Calculated properties

Task: estimate the r²SCAN result for a Cd<sub>Ca</sub> center in Y<sub>2</sub>MgCa (P4mm) (1 out of 8).
Answer: substitutional energy -0.4 eV

Q: What does r²SCAN give for a Cs<sub>K</sub> center in MnAuK<sub>2</sub>Br<sub>6</sub> (P-1) (1 out of 6)?
A: The substitutional energy is -0.3 eV.

Q: What does r2SCAN+rVV10 give for an In<sub>Pb</sub> center (site 2 of 3) in CdPb<sub>6</sub>Te<sub>7</sub> (I4/mmm) (1 out of 12)?
A: The substitutional energy is 0.4 eV.

Task: estimate the GGA-PBEsol result for a Cu<sub>Cd</sub> center (site 2 of 2) in Zn<sub>3</sub>Cd<sub>2</sub>Te<sub>5</sub> (Cm) (1 out of 6).
Answer: substitutional energy 1.1 eV

Task: estimate the HSE result for P substituting for N (next to 6 Sc) in Sc6AlN7 (R-3) (1 in 14).
Answer: substitutional energy 3.8 eV

Q: What does GGA-PBEsol give for a Fe<sub>Ir</sub> center (site 2 of 2) in Ir<sub>3</sub>MoZr<sub>4</sub> (I4/mmm) (1 out of 12)?
A: The substitutional energy is 1.2 eV.

Task: estimate the r²SCAN result for In substituting for Cd (site 2 of 3) in CdZnTe2 (C2) (1 in 9) (remark: doubtful).
Answer: substitutional energy 1.2 eV

Task: estimate the r2SCAN+SOC result for a Pt<sub>Ag</sub> center in Cu<sub>6</sub>Ag (R-3) (1 out of 4) (remark: doubtful: it includes the strain energy of another functional's geometry).
Answer: substitutional energy -1.0 eV